When a random solid solution of Cu2CdGeTe0.4Se3.6 (space group I-42m) is calculated with r²SCAN+rVV10, the mean nearest-neighbour Cu–Te distance is 2.53 Å, the mean nearest-neighbour Cu–Se distance is 2.40 Å, the mean nearest-neighbour Cd–Te distance is 2.79 Å, the mean nearest-neighbour Cd–Se distance is 2.65 Å, the mean nearest-neighbour Ge–Te distance is 2.58 Å and the mean nearest-neighbour Ge–Se distance is 2.41 Å. We ran DFT (r2SCAN) on a random alloy of Ta0.5Y0.5B2 (space group P6/mmm) and found that its mean nearest-neighbour Ta–B distance is 2.53 Å and its mean nearest-neighbour Y–B distance is 2.58 Å. When a random solid solution of SnxMo1−xS2 (x = 0.952) (space group P-3m1) is calculated with r²SCAN+rVV10, the mean nearest-neighbour Sn–S distance is 2.57 Å and the mean nearest-neighbour Mo–S distance is 2.47 Å. When a random solid solution of Cu2Hg0.75Mn0.25SiSe4 (space group Pmn2_1) is calculated with DFT (r2SCAN), the mean nearest-neighbour Hg–Se distance is 2.69 Å and the mean nearest-neighbour Mn–Se distance is 2.57 Å. We ran DFT (r2SCAN) on a random solid solution of TaxHf1−xB2 (x = 0.75) (space group P6/mmm) and found that its mean nearest-neighbour Ta–B distance is 2.45 Å and its mean nearest-neighbour Hf–B distance is 2.46 Å. When a random solid solution of Cu2ZnSn0.5Ge0.5S4 (space group Pmn2_1) is calculated with DFT (r2SCAN), the mean nearest-neighbour Sn–S distance is 2.42 Å and the mean nearest-neighbour Ge–S distance is 2.26 Å. We ran DFT (r2SCAN) on a random solid solution of ScxY1−xSe (x = 0.733) (space group Fm-3m) and found that its mean nearest-neighbour Sc–Se distance is 2.75 Å and its mean nearest-neighbour Y–Se distance is 2.83 Å. When a random alloy of Fe0.5Mn0.5B4 (space group Pnnm) is calculated with DFT (r2SCAN), the mean nearest-neighbour Fe–B distance is 2.14 Å and the mean nearest-neighbour Mn–B distance is 2.14 Å. We ran DFT (r2SCAN) on a random alloy of Zn2V1.5P0.5O7 (space group C2/m) and found that its mean nearest-neighbour V–O distance is 1.72 Å and its mean nearest-neighbour P–O distance is 1.54 Å. When a random solid solution of ZnSnxSi1−xP2 (x = 0.5) (space group I-42d) is calculated with DFT (r2SCAN), the mean nearest-neighbour Sn–P distance is 2.50 Å and the mean nearest-neighbour Si–P distance is 2.28 Å. We ran r²SCAN+U on a random solid solution of VFeO3 (space group R-3c) and found that its mean nearest-neighbour V–O distance is 2.02 Å and its mean nearest-neighbour Fe–O distance is 2.04 Å. When a random alloy of V0.222Cr0.778Si2 (space group P6222) is calculated with DFT (r2SCAN), the mean nearest-neighbour V–Si distance is 2.52 Å and the mean nearest-neighbour Cr–Si distance is 2.51 Å.